1. free pair of neutral aluminum and iron atoms, lowest electronic state found, spin-unrestricted: scalar-relativistic PBE0 (remark: unlike r2SCAN's) 2M_S at R = 1.2 Å 1
2. an isolated pair of neutral O and Cd atoms, lowest electronic state found, spin-unrestricted: scalar-relativistic LDA (remark: unlike r2SCAN's) 2M_S at R = 2 Å 0.00
3. free pair of neutral aluminum and lanthanum atoms, lowest electronic state found, spin-unrestricted: scalar-relativistic r2SCAN 2M_S at R = 1.3 Å 0.00, 2M_S at R = 1.4 Å 0.00, 2M_S at R = 1.5 Å 0.00, 2M_S at R = 1.6 Å 0.00, 2M_S at R = 1.8 Å 0.00, 2M_S at R = 2 Å 0.00
4. free pair of neutral chromium and strontium atoms, lowest electronic state found, spin-unrestricted: scalar-relativistic r2SCAN (remark: spin-contaminated, so the true ground state's may differ) 2M_S at R = 1.2 Å 0.00, 2M_S at R = 1.3 Å 0.00, 2M_S at R = 1.4 Å 0.00, 2M_S at R = 1.5 Å 0.00, 2M_S at R = 1.6 Å 0.00, 2M_S at R = 2 Å 4